DFT results

low-density amorphous structure of InGaZnO4 at 5.53 grams per cubic centimetre, In atom (bonded to 6 O; 3.24 Å from the defect) at interstitial H (charge -1; as a hydroxyl; nearest metals Zn at 2.4 Å, Zn at 2.5 Å, Zn at 2.7 Å, In at 3.2 Å and Ga at 3.3 Å) by LAK on r²SCAN geometries (remark: such values missed their lab check, which had only other elements; a learned potential made the glass; it may ionize in a larger cell; metals trap two of the electrons, and in HSE06 such forms are almost never as stable as charge +1; includes a lasting rearrangement of the glass) -> indium-115 quadrupolar coupling C_Q -144 MHz
amorphous phase of In-Ga-Zn-O with 3:1:2 cation stoichiometry, In atom (bonded to 5 O; 3.35 Å from the defect) at an O vacancy holding one H (charge +1; as H on metal; the missing O was bonded to 3 In; nearest metals In at 2.0 Å, In at 2.3 Å, In at 2.5 Å, Zn at 3.6 Å and In at 3.7 Å) by r2SCAN (remark: such values missed their lab check, which had only other elements; a learned potential made the glass) -> indium-115 quadrupolar coupling C_Q 156 MHz, electric-field-gradient (EFG) asymmetry η 0.41
amorphous In-Zn mixed oxide with a molar In-to-Zn ratio of 1:2, In atom (bonded to 5 O at 2.04 to 2.26 Å), defect-free, quenched sample 1 by LAK on r²SCAN geometries (remark: such values missed their lab check, which had only other elements; a learned potential made the glass) -> indium-115 quadrupolar coupling C_Q -234 MHz
amorphous phase of In-Ga-Zn-O with 1:3:2 cation stoichiometry, In atom (bonded to 6 O at 2.09 to 2.43 Å), defect-free, quenched sample 2 by HSE06 on r²SCAN geometries (remark: such values missed their lab check, which had only other elements; a learned potential made the glass) -> indium-115 quadrupolar coupling C_Q -204 MHz
amorphous In-Ga-Zn oxide (In:Ga:Zn = 3:1:1), In atom (bonded to 4 O; to 5 O without the defect; 2.77 Å from the defect) at interstitial H (charge -1; as H on metal; nearest metals In at 1.8 Å, In at 2.2 Å, Ga at 2.6 Å, In at 2.8 Å and In at 3.4 Å) by r2SCAN (remark: such values missed their lab check, which had only other elements; a learned potential made the glass; usually not the lowest form at this charge; includes a lasting rearrangement of the glass) -> indium-115 quadrupolar coupling C_Q 158 MHz, electric-field-gradient (EFG) asymmetry η 0.89
amorphous In2O3, In atom (bonded to 6 O; 2.75 Å from the defect) at interstitial H (charge -1; as H on metal; nearest metals In at 1.9 Å, In at 2.0 Å, In at 2.8 Å, In at 2.8 Å and In at 3.3 Å) by LAK on r²SCAN geometries (remark: such values missed their lab check, which had only other elements; a learned potential made the glass; usually not the lowest form at this charge) -> indium-115 quadrupolar coupling C_Q -242 MHz
amorphous In-Ga-Zn oxide (In:Ga:Zn = 1:1:2), In atom (bonded to 5 O; 2.65 Å from the defect) at interstitial H (charge +1; as a hydroxyl; nearest metals Zn at 2.3 Å, In at 2.6 Å, In at 2.8 Å, Ga at 2.8 Å and Zn at 3.3 Å) by LAK on r²SCAN geometries (remark: such values missed their lab check, which had only other elements; a learned potential made the glass) -> indium-115 quadrupolar coupling C_Q 227 MHz
amorphous In-Ga-Zn oxide (In:Ga:Zn = 4:2:3), In atom (bonded to 6 O at 2.14 to 2.37 Å), defect-free, quenched sample 1 by r2SCAN (remark: such values missed their lab check, which had only other elements; a learned potential made the glass) -> indium-115 quadrupolar coupling C_Q 175 MHz, electric-field-gradient (EFG) asymmetry η 0.19
amorphous phase of In-Ga-Zn-O with 2:3:1 cation stoichiometry, In atom (with a share of the trapped electrons; neighbours O at 2.14, 2.16, 2.17 and 2.28 Å; nearest metal In at 2.95 Å; 1.53 Å from the defect) at an O vacancy holding one H (charge -1; as H on metal; the missing O was bonded to 2 In, 1 Ga and 1 Zn; nearest metals In at 1.5 Å, In at 1.8 Å, In at 2.6 Å, In at 2.8 Å and Ga at 3.4 Å) by LAK on r²SCAN geometries (remark: such values missed their lab check, which had only other elements; a learned potential made the glass; metals trap two of the electrons, and in HSE06 such forms are almost never as stable as charge +1) -> indium-115 quadrupolar coupling C_Q -91 MHz, electric-field-gradient (EFG) asymmetry η 0.84
amorphous phase of In-Ga-Zn-O with 10:1:1 cation stoichiometry, In atom (bonded to 5 O at 2.12 to 2.28 Å), defect-free, quenched sample 4 by r²SCAN with semicore states (remark: such values missed their lab check, which had only other elements; a learned potential made the glass) -> indium-115 quadrupolar coupling C_Q 112 MHz
amorphous phase of In-Ga-Zn-O with 2:1:1 cation stoichiometry, In atom (bonded to 5 O; to 6 O without the defect; 2.68 Å from the defect) at interstitial H (charge -1; as a hydroxyl; nearest metals In at 2.7 Å, In at 2.8 Å, In at 2.9 Å, Ga at 2.9 Å and Ga at 2.9 Å) by LAK on r²SCAN geometries (remark: such values missed their lab check, which had only other elements; a learned potential made the glass; metals trap two of the electrons, and in HSE06 such forms are almost never as stable as charge +1; includes a lasting rearrangement of the glass) -> indium-115 quadrupolar coupling C_Q -348 MHz
amorphous phase of In-Ga-Zn-O with 3:2:1 cation stoichiometry, In atom (with a share of the trapped electrons; neighbours O at 2.07, 2.18, 2.22, 2.31 and 2.48 Å; nearest metal In at 2.87 Å; 4.16 Å from the defect) at interstitial H (charge -1; as a hydroxyl; nearest metals Zn at 2.5 Å, Ga at 2.5 Å, In at 2.7 Å, In at 2.8 Å and Ga at 3.0 Å) by HSE06 on r²SCAN geometries (remark: such values missed their lab check, which had only other elements; a learned potential made the glass; metals trap two of the electrons, and in HSE06 such forms are almost never as stable as charge +1) -> indium-115 quadrupolar coupling C_Q -282 MHz, electric-field-gradient (EFG) asymmetry η 0.79
amorphous phase of In-Ga-Zn-O with 5:1:3 cation stoichiometry, In atom (bonded to 5 O; 2.88 Å from the defect) at interstitial H (charge +1; as a hydroxyl; nearest metals Zn at 2.4 Å, In at 2.7 Å, In at 2.9 Å, In at 2.9 Å and In at 2.9 Å) by HSE06 on r²SCAN geometries (remark: such values missed their lab check, which had only other elements; a learned potential made the glass; includes a lasting rearrangement of the glass) -> indium-115 quadrupolar coupling C_Q -310 MHz
amorphous In-Ga mixed oxide with a molar In-to-Ga ratio of 3:1, In atom (bonded to 5 O; to 6 O without the defect; 3.58 Å from the defect) at interstitial H (charge +1; as a hydroxyl; nearest metals In at 2.5 Å, In at 2.6 Å, In at 2.8 Å, In at 2.9 Å and In at 2.9 Å) by HSE06 on r²SCAN geometries (remark: such values missed their lab check, which had only other elements; a learned potential made the glass) -> indium-115 quadrupolar coupling C_Q -161 MHz
amorphous phase of In-Ga-Zn-O with 4:1:1 cation stoichiometry, In atom (bonded to 5 O; 3.48 Å from the defect) at an O vacancy holding one H (charge +1; as H on metal; the missing O was bonded to 3 In and 1 Ga; nearest metals In at 2.2 Å, In at 2.3 Å, Zn at 2.8 Å, In at 2.8 Å and Ga at 3.3 Å) by LAK on r²SCAN geometries (remark: such values missed their lab check, which had only other elements; a learned potential made the glass) -> indium-115 quadrupolar coupling C_Q 210 MHz